{"formula": "ZrRhGa", "sg": "No. 194", "xc": "r2SCAN meta-GGA", "main component V_zz of the EFG tensor at Zr [×10²¹ V/m²]": 5.43, "EFG asymmetry (Zr)": 0.00, "magnitude of C_Q(Zr) [MHz]": 23.1, "highest nuclear quadrupole resonance frequency of zirconium [MHz]": 6.93, "main component V_zz of the EFG tensor at Rh [×10²¹ V/m²]": 12.2, "EFG asymmetry (Rh)": 0.00}
{"formula": "C6H4N3NaO3S", "sg": "No. 14", "xc": "r2SCAN+rVV10", "stiffness coefficient c11 [GPa]": 39.1, "stiffness coefficient c12 [GPa]": 10.2, "stiffness coefficient c13 [GPa]": 6.7, "stiffness coefficient c22 [GPa]": 21.0, "stiffness coefficient c23 [GPa]": 9.4, "stiffness coefficient c33 [GPa]": 18.9}
{"formula": "C10H10Br2O6", "sg": "No. 9", "xc": "r2SCAN+rVV10", "average Bader volume per C atom [Å^3]": 7.3, "average Bader volume per H atom [Å^3]": 5.6, "average Bader volume per O atom [Å^3]": 16.3, "average Bader volume per Br atom [Å^3]": 34.7}
{"formula": "Ba6Zn5Ga", "sg": "No. 65", "xc": "r2SCAN meta-GGA", "Ga 4p PDOS per atom integrated over occupied states": 3.2, "E_F-referenced center of mass of the occupied Ga 4p partial DOS [eV]": -0.82}
{"formula": "D03 Fe3Ni", "xc": "r2SCAN meta-GGA", "saturation magnetisation μ_0M_s [T]": 2.36, "spin polarisation P(E_F) [%]": -60}
{"formula": "Cs2SrMgSb2", "sg": "No. 72", "xc": "r2SCAN+rVV10", "hull distance [meV/atom]": 23, "cohesive energy (E_coh) [eV per atom]": 2.68, "D_calc [g cm⁻³]": 4.16, "spin-orbit-corrected formation energy per atom [eV per atom]": -0.858}
{"formula": "TiNiIr2", "sg": "No. 123", "xc": "r2SCAN meta-GGA", "DOS at E_F with SOC [per eV per atom]": 0.53, "spin-orbit-corrected cohesive energy E_coh [eV per atom]": 6.18}
{"formula": "ScZrS2", "sg": "No. 160", "xc": "r2SCAN meta-GGA", "nearest-neighbour bond length d(Sc–S) [Å]": 2.58, "nearest-neighbour bond length d(Zr–S) [Å]": 2.62}
{"formula": "RbPu2Br6", "sg": "No. 162", "xc": "r2SCAN+rVV10", "modulus of elasticity in shear [GPa]": 4.2, "elastic modulus (E) [GPa]": 11.4, "Poisson's ratio (μ)": 0.37, "D_calc [g cm⁻³]": 4.95, "hydrostatic bulk modulus [GPa]": 12.9, "elastic anisotropy index Aᵁ": 2.4}
{"formula": "La4InSnO", "sg": "No. 63", "xc": "r2SCAN meta-GGA", "average Bader volume per La atom [Å^3]": 26.3, "average Bader volume per In atom [Å^3]": 44.5, "average Bader volume per Sn atom [Å^3]": 47.4, "average Bader volume per O atom [Å^3]": 13.8}
{"formula": "Zr6Pd5Zn", "sg": "No. 2", "xc": "r2SCAN meta-GGA", "main component V_zz of the EFG tensor at Zn [×10²¹ V/m²]": -2.87, "EFG asymmetry (Zn)": 0.59, "magnitude of C_Q(Zn) [MHz]": 8.48, "highest nuclear quadrupole resonance frequency of zinc [MHz]": 2.40}
{"formula": "LaAu4In5", "sg": "No. 12", "xc": "r2SCAN meta-GGA", "DOS at E_F with SOC [per eV per atom]": 0.45}
{"formula": "Ca3BiTe4", "sg": "No. 139", "xc": "r2SCAN+rVV10", "DOS at E_F with SOC [per eV per atom]": 0.10}
{"formula": "Cs7Co4F15", "sg": "No. 14", "xc": "r2SCAN+U", "nearest-neighbour bond length d(Co–F) [Å]": 1.98, "nearest-neighbour bond length d(Cs–F) [Å]": 2.92}
{"formula": "PmCoH6", "sg": "No. 166", "xc": "r2SCAN meta-GGA", "nearest-neighbour bond length d(Co–H) [Å]": 1.51, "nearest-neighbour bond length d(Pm–H) [Å]": 2.44}
{"formula": "Cs5As2Cl2", "sg": "No. 64", "xc": "r2SCAN+rVV10", "electron effective mass m* [mₑ]": 2.10}
{"formula": "La3N2Cl3", "sg": "No. 63", "xc": "r2SCAN+rVV10", "calculated band gap [eV]": 1.57}
{"formula": "CaMnCl4", "sg": "No. 10", "xc": "r2SCAN+U+rVV10 shifted to the HSE06 gap", "energy at which direct absorption first reaches 1 per micrometre [eV]": 5.66, "calculated optical absorption onset relative to E_g [eV]": 0.52, "energy at which direct absorption first reaches 10 per micrometre [eV]": 6.66, "optical absorption coefficient for vertical transitions at a wavelength of 589 nm [per μm]": 0.00, "maximum theoretical PV efficiency for a 0.5-micrometer-thick absorber (direct absorption only) [%]": 0.0}
{"formula": "Ni3Rh2", "sg": "No. 139", "xc": "r2SCAN meta-GGA", "L*": 87, "redness (a*)": 3, "CIE 1976 b* coordinate": 0.00, "CIELAB chroma": 3}
{"formula": "Sc2RuGeSi", "sg": "No. 12", "xc": "r2SCAN meta-GGA", "magnitude of C_Q(Ge) [MHz]": 42.3, "highest nuclear quadrupole resonance frequency of germanium [MHz]": 7.05, "main component V_zz of the EFG tensor at Si [×10²¹ V/m²]": -2.92, "EFG asymmetry (Si)": 0.51}
{"formula": "C9H10N2O4", "sg": "P-1", "xc": "r2SCAN+rVV10 shifted to the HSE06 gap", "energy at which direct absorption first reaches 1 per micrometre [eV]": 2.99, "calculated optical absorption onset relative to E_g [eV]": 0.00, "energy at which direct absorption first reaches 10 per micrometre [eV]": 3.01, "optical absorption coefficient for vertical transitions at a wavelength of 589 nm [per μm]": 0.00, "maximum theoretical PV efficiency for a 0.5-micrometer-thick absorber (direct absorption only) [%]": 3.5}
{"formula": "NiVTe2", "sg": "No. 53", "xc": "r2SCAN+rVV10", "ρλ along the worst axis [×10⁻¹⁶ Ω m²]": 221}
{"formula": "GeIrSe", "sg": "No. 14", "xc": "r2SCAN meta-GGA", "average Bader volume per Ge atom [Å^3]": 14.9, "average Bader volume per Ir atom [Å^3]": 18.9, "average Bader volume per Se atom [Å^3]": 20.6}
{"formula": "KNiFe2Br8", "sg": "No. 1", "xc": "r2SCAN+U+rVV10 shifted to the HSE06 gap", "RI at 589 nm (38° from the c axis)": 2.11, "RI at 589 nm (vibration direction 54° from a)": 2.13, "RI at 589 nm (52° from the c axis)": 2.16}
{"formula": "Ca4GaNbO8", "sg": "No. 14", "xc": "r2SCAN meta-GGA", "formation energy from the elements [eV per atom]": -3.03}
{"formula": "TaRhPd2", "sg": "P4/mmm", "xc": "r2SCAN meta-GGA", "main component V_zz of the EFG tensor at Ta [×10²¹ V/m²]": 2.04, "EFG asymmetry (Ta)": 0.00, "magnitude of C_Q(Ta) [MHz]": 156, "highest nuclear quadrupole resonance frequency of tantalum [MHz]": 33.4, "main component V_zz of the EFG tensor at Rh [×10²¹ V/m²]": -8.15, "EFG asymmetry (Rh)": 0.00}
{"formula": "Ti3V2Ga3", "sg": "No. 71", "xc": "r2SCAN meta-GGA", "magnetic moment per atom [Bohr magnetons per atom]": 0.00}
{"formula": "YCu3O4", "sg": "No. 223", "xc": "r2SCAN+U", "average Bader volume per Y atom [Å^3]": 11.9, "average Bader volume per Cu atom [Å^3]": 10.7, "average Bader volume per O atom [Å^3]": 11.1}
{"formula": "Ag4Au8In", "sg": "No. 25", "xc": "r2SCAN meta-GGA", "mean atomic volume [Å^3/atom]": 18.6}
{"formula": "Y2Pt4ZnSi3", "sg": "P-4m2", "xc": "r2SCAN meta-GGA", "DOS at E_F with SOC [per eV per atom]": 0.45, "spin-orbit-corrected cohesive energy E_coh [eV per atom]": 5.52}
{"formula": "Rh4Pt4Sb", "sg": "No. 139", "xc": "r2SCAN meta-GGA", "ε_1 at 633 nm": -14, "ε″(633 nm)": 27}
{"formula": "Cs2PbCl2F2", "sg": "No. 139", "xc": "r2SCAN+rVV10", "main component V_zz of the EFG tensor at Cl [×10²¹ V/m²]": 3.85, "EFG asymmetry (Cl)": 0.00, "magnitude of C_Q(Cl) [MHz]": 7.61, "highest nuclear quadrupole resonance frequency of chlorine [MHz]": 3.81, "main component V_zz of the EFG tensor at F [×10²¹ V/m²]": 4.75, "EFG asymmetry (F)": 0.13}